| formula | symmetry | case | theory | electron work function [eV] |
|---|---|---|---|---|
| cubic Mn₃GaN (manganese gallium nitride) | #221 | (100) face, MnGa termination above Mn₂N | DFT-r2SCAN | 4.32 |
| orthorhombic Sm₃Ru | #62 | (001) face, Ru termination above Sm | DFT-r2SCAN | 3.09 |
| rock salt yttrium monobismuthide | - | (111) face, a half-occupied layer of Y termination above Bi | r²SCAN+rVV10 | 2.39 |
| monoclinic La₅Rh₂ | #15 | (100) face, La termination above Rh | DFT-r2SCAN | 2.48 |
| orthorhombic Dy₂CuGe₆ | #38 | (001) face, 2 Ge termination above 2 Ge and Cu | DFT-r2SCAN | 4.41 |
| triclinic B₄C (tetraboron carbide) | #1 | (001) face, B₃C termination above 2 B, 2 B, C, C and 2 B | DFT-r2SCAN | 5.71 |
| monoclinic Zr₃C₂O | #12 | (101̄) face, Zr₃C₂O termination above Zr₃C₂O | DFT-r2SCAN | 2.60 |
| monoclinic La₂CuSbS₆ | #14 | (111̄) face, S termination above Cu₂Sb₂ | DFT-r2SCAN | 5.07 |
| SrHgSn | P63mc | (0001) surface, ending in half a plane of Sr over Hg | DFT-r2SCAN | 1.86 |
| trigonal SrLaZn₂Si₂ | #164 | (101̄0) face, a half-occupied layer of SrLa termination above ZnSi | DFT-r2SCAN | 2.08 |
| cubic Sr₂CrReO₆ (strontium chromium rhenium oxide) | #225 | (110) face, a half-occupied layer of O termination above Sr₂CrReO₂ | DFT-r2SCAN | 3.86 |
| monoclinic Cu₂HgGeSe₃S | #8 | (111̄) face, Hg termination above Se | DFT-r2SCAN | 5.48 |
| orthorhombic RuGa₂ | #70 | (111) face, Ga termination above Ga and Ru | DFT-r2SCAN | 4.56 |
| tetragonal Mg₄Rh₃Cu | #139 | (101) face, Mg termination above Rh, Mg and Rh | DFT-r2SCAN | 3.84 |
| NbFeB | P-62m | (11-21) surface, ending in 2 B over 2 Nb | DFT-r2SCAN | 4.40 |
| trigonal Ni₂Te | #164 | (0001) face, Te termination above Ni | r²SCAN+rVV10 | 4.24 |
| La3Se4 | I-43d | (100) surface, ending in half a plane of Se over La | r²SCAN+rVV10 | 2.90 |
| TaMo3B2C2 | Amm2 | (100) surface, ending in TaMoBC over Mo2BC | DFT-r2SCAN | 4.11 |
| cubic V₃Sn | #223 | (111) face, a half-occupied layer of V termination above Sn | DFT-r2SCAN | 4.08 |
| CsCl-type HoRh | - | (100) face, a half-occupied layer of Ho termination above Rh | DFT-r2SCAN | 2.33 |
| hexagonal barium titanium selenide | - | (101̄1) face, a half-occupied layer of Se termination above BaSe | r²SCAN+rVV10 | 5.13 |
| cubic Y₄AuAl₁₂ | #229 | (110) face, 2 Al termination above Y₂Al₂ | DFT-r2SCAN | 3.92 |
| CaIn5O8 | F-43m | (111) surface, ending in half a plane of In over In and 3 O | DFT-r2SCAN | 4.18 |
| orthorhombic Ti₂NiP₅ | #62 | (100) face, P termination above P and TiNi | DFT-r2SCAN | 4.72 |